Simulation summary

## Ga$_2$PAs (Pmc2$_1$, #26), neutral phosphorus vacancy defect (site 1 of 2), 32-atom supercell, referenced to the pure elements
PBEsol results
defect formation energy: 3.05 eV

## RuNiGaAl (Pmmm, #47), neutral ruthenium-on-nickel antisite defect, 32-atom supercell, referenced to the pure elements
r²SCAN results
defect formation energy: -0.10 eV

## Ti$_2$VO$_6$ (P4$_2$/mnm, #136), neutral titanium-on-vanadium antisite defect, 36-atom supercell, referenced to the pure elements
OFR2 results
remark: doubtful: it includes the strain energy of another functional's geometry
defect formation energy: -2.19 eV

## NbMoSe$_4$ (R3m, #160), neutral niobium-on-molybdenum antisite defect, 24-atom supercell, referenced to the pure elements
r²SCAN results
remark: doubtful: it includes the strain energy of another functional's geometry
defect formation energy: -0.71 eV

## CaY3Zr2N6 (C2/m), neutral N vacancy (next to 2 Ca, 3 Y and 1 Zr), 36-atom cell, from the pure elements
HSE06 results
remark: doubtful: it includes the strain energy of another functional's geometry
defect formation energy: 3.50 eV

## Pt$_2$STe$_3$, neutral sulfur vacancy defect in a sheet, 36-atom supercell, referenced to the pure elements
r²SCAN results
defect formation energy: 1.68 eV

## Zr$_2$WMoC$_4$ (P2/m, #10), neutral zirconium-on-molybdenum antisite defect, 32-atom supercell, referenced to the pure elements
HSE06 results
remark: doubtful: it includes the strain energy of another functional's geometry
defect formation energy: -2.05 eV

## Pd$_3$Ni$_3$Ag$_2$Sn$_4$ (P2/m, #10), neutral palladium vacancy defect (11-fold site), 24-atom supercell, referenced to the pure elements
r²SCAN+SOC results
remark: doubtful: it includes the strain energy of another functional's geometry
defect formation energy: 0.53 eV

## Sr$_5$InGa$_5$ (P$\bar{6}$m2, #187), neutral gallium vacancy defect (4-fold site), 33-atom supercell, referenced to the pure elements
HSE06 results
remark: doubtful: it includes the strain energy of another functional's geometry
defect formation energy: 1.32 eV

## Sc$_4$TiAs$_5$ (I4/m, #87), neutral arsenic vacancy defect (next to 4 Sc and 2 Ti), 40-atom supercell, referenced to the pure elements
HSE06 results
remark: doubtful: it includes the strain energy of another functional's geometry
defect formation energy: 3.23 eV

## MgYAu$_2$ (P4/mmm, #123), neutral gold vacancy defect, 32-atom supercell, referenced to the pure elements
WC results
remark: doubtful: it includes the strain energy of another functional's geometry
defect formation energy: 1.88 eV

## Rb$_2$As$_3$ (Fmmm, #69), neutral arsenic vacancy defect (site 2 of 2), 30-atom cell, As-rich growth conditions
WC results
remark: doubtful: it includes the strain energy of another functional's geometry
defect formation energy: 1.07 eV

## La$_5$Rh$_2$Ge (Fmmm, #69), neutral germanium-on-rhodium antisite defect, 32-atom supercell, referenced to the pure elements
PBEsol results
defect formation energy: -0.40 eV

## MgNi$_3$B (Pm$\bar{3}$m, #221), neutral boron vacancy defect, 35-atom supercell, referenced to the pure elements
PBEsol results
defect formation energy: -0.07 eV

## Fr$_2$TlTaO$_4$ (Imm2, #44), neutral oxygen vacancy defect (5-fold site), 32-atom supercell, referenced to the pure elements
HSE06 results
defect formation energy: 5.11 eV

## tellurium tetraiodide (P$\bar{1}$, #2), neutral lithium interstitial defect, 30-atom cell, I-rich growth conditions
rVV10 results
defect formation energy: -1.83 eV

## SnSiGe2 (Pmc21), neutral Si-on-Ge antisite (site 2 of 2), 32-atom cell, from the pure elements
r²SCAN results
defect formation energy: 0.13 eV

## Sb$_4$Te$_2$S (R$\bar{3}$m, #166), neutral antimony-on-tellurium antisite defect, 28-atom supercell, referenced to the pure elements
rVV10 results
defect formation energy: 0.40 eV

## K$_3$Ag$_3$Sb$_2$ (R$\bar{3}$m, #166), neutral antimony vacancy defect, 32-atom supercell, referenced to the pure elements
LDA results
remark: doubtful: it includes the strain energy of another functional's geometry
defect formation energy: 2.48 eV

## Ba4Mg3Zn (P4/mmm), neutral Zn vacancy, 32-atom cell, from the pure elements
PBEsol results
defect formation energy: 0.57 eV

## HgZn5Se3Te3 (P3m1), neutral Se-on-Zn antisite (site 3 of 5), 36-atom cell, from the pure elements
BEEF-vdW results
remark: doubtful: it includes the strain energy of another functional's geometry
defect formation energy: 2.61 eV

## CdHg$_3$ZnTe$_5$ (Cm, #8), neutral mercury vacancy defect (site 1 of 3), 30-atom supercell, referenced to the pure elements
optB88-vdW results
remark: doubtful: it includes the strain energy of another functional's geometry
defect formation energy: 0.94 eV

## Mg$_2$La$_3$Ga$_9$ (C2/m, #12), neutral magnesium interstitial, 28-atom supercell, referenced to the pure elements
optPBE-vdW results
remark: doubtful: it includes the strain energy of another functional's geometry
defect formation energy: 0.82 eV

## Ga$_2$B$_5$P$_6$Sb (R3m, #160), neutral antimony-on-gallium antisite defect (3-fold site), 42-atom supercell, referenced to the pure elements
LDA results
remark: doubtful: it includes the strain energy of another functional's geometry
defect formation energy: 2.85 eV